Q: What does transition-state theory on optB88-vdW//r²SCAN+rVV10 (no better than guessing on published processes) give for the initial uptake of tris(dimethylamino)silane after the inhibitor aniline (100 Pa; a full layer wherever it stays) on W(110) (bare) against a-Si3N4 terminated by NH2 at 4.3 per nm² and NH at 4.3 per nm² (precursor at 10 Pa) (remark: r2SCAN+rVV10 missed its lab check on sticking probabilities; first steps on ideal surfaces, not a film's selectivity; one patch of a glass that a learned potential made; the reference surface relaxed to a lower form; the slab has a lower form; this approach missed its lab check on selectivity; uptake on W(110) is rough)?
A: The decadic logarithm of the uptake rate ratio r(W(110))/r(Si3N4) at 150 °C is 5.8, the decadic logarithm of the uptake rate ratio r(W(110))/r(Si3N4) at 250 °C is 4.4 and the decadic logarithm of the uptake rate ratio r(W(110))/r(Si3N4) at 350 °C is 3.5.